compound & functional & remark & activation enthalpy at 298 K (one step) [kJ/mol] \\
\hline
gas-phase reaction Ta(nPr)F4 → TaHF4 + propene & r²SCAN-D4//PBE0-D3(BJ) & not checked against measurements; the saddle lies below the separated products & 122.4 \\